fcc Ir Σ11 (113)[1-10] symmetric tilt grain boundary containing Sc solute, one Ir atom replaced by solute per 0.86 nm² of GB, 2.3 Å from the boundary plane by r2SCAN meta-GGA (remark: this method missed its lab check) => segregation energy from a substitutional site in bulk Ir (negative if bound) 0.00 eV
Cu segregant at the Ti-terminated Ir(111)/TiN(111) coincidence interface, areal solute density 1/1.02 nm⁻², commensurate 16:13 surface cells, θ = 13.9°, ε(TiN) = 0.8%, 0.8% by GGA-PBEsol (remark: not checked against measurements; an idealized interface, with no sites tried inside the TiN) => segregation energy from a substitutional site in bulk Ir (negative if bound) (most stable site) -0.24 eV